Simulation summary

We ran LDA on 1T-PtSe2 (P-3m1) (+1% biaxial strain in the (0001) plane) and found that its lowest q = 0 optical phonon frequency ν_opt (minus sign if imaginary) is 167.1 cm⁻¹.

We ran MACE-MPA-0 (machine-learned potential) on ScBSb2 (P3m1, No. 156) (remark: doubtful: it relaxed to a cell whose proportions differ from the given one's by over 8%) and found that its average volume per atom is 23.5 Å³ per atom.